Simulation summary

According to HISS, YAg5As [P4/mmm] has a DOS within ~0.2 eV of EF of 0.321 states/eV per atom.
According to PBEsol, Mn2FeCo [No. 25] (external pressure of 4 GPa) has a DOS within ~0.2 eV of EF of 1.090 states/eV per atom and an average Fermi velocity of 2.862 10⁵ m/s.